Simulation summary

At the LDA level, the (001) surface plane of Al12Mo (space group Im-3, #204) (3.8 Å slab) shows a density of states within about 0.2 eV of the Fermi level of 0.698 states/eV per atom.